DFT results

cubic Ac3Ag3Bi4 (I-43d) by DFT-r2SCAN => net spin moment 0.00 μB/atom
tetragonal CoOsAl2 (P4/mmm) by DFT-r2SCAN => net spin moment 0.00 μB/atom
Er2Mg3In3 (Pmmm) by r2SCAN+rVV10 (remark: 4f moments left out) => net spin moment 0.00 μB/atom
orthorhombic YSe3 (Cmcm) by r2SCAN+D4 => net spin moment 0.00 μB/atom
Magnéli phase V7O13 by r2SCAN+U+rVV10 => net spin moment 0.45 μB/atom
Lu17Al6CrO36 (P1) by DFT-r2SCAN (remark: the magnetic order is undecided) => net spin moment 0.05 μB/atom
tetragonal BaCaTi2O6 (P4/mmm) by DFT-HSE06 => net spin moment 0.00 μB/atom
TiSi2O6 (C2/c) by HSEsol => net spin moment 0.00 μB/atom